DFT results

Ca2PF (Pmmn) by LDA (VWN) → computed band gap 0.99 eV
w-BN (P63mc) by HSE06 hybrid DFT → computed band gap 6.52 eV; vs experiment: BN (hexagonal, P63/mmc): band gap = 5.9 eV